First-principles data

[r2SCAN] CCrGaMn (P-6m2): heat of formation = -0.1 eV atom⁻¹
[r2SCAN] BaCa2Zn3 (P4/mmm): bulk modulus = 31 GPa
[r2SCAN] Mg14NiZn (P-6m2): modulus of the zinc nuclear quadrupole coupling e²Qq/h = 3.32 MHz, highest nuclear quadrupole resonance frequency of zinc = 0.996 MHz
[r2SCAN+U] Ba2VSi2O8 (P4bm): electron DOS effective mass = 33 m₀, effective DOS Nc (T = 300 K) = 4.8e+21 per cm³, energy difference from the first conduction band to the next with the same spin = 0.00 eV, mh = 9.5 m₀, hole DOS mass mdh = 9.2 m₀, effective valence band density of states (300 K) = 7e+20 per cm³